r2SCAN run on Ag6TcF12 in R-3, No. 148, (0001) face finished: work function = 6.33 eV
r2SCAN run on epsilon-Ag3Sn, (001) face finished: adsorption energy of H2O by r2SCAN = -0.29 eV, adsorption energy of NH3 by r2SCAN = -0.45 eV, adsorption energy of H2O less that of NH3 by r2SCAN = 0.159 eV
r2SCAN run on MgPdAl in Imma, No. 74 finished: bulk modulus = 109 GPa
r2SCAN+U run on Ni2V4O9 in Cc, No. 9 finished: shear modulus = 89 GPa, Young's modulus = 233 GPa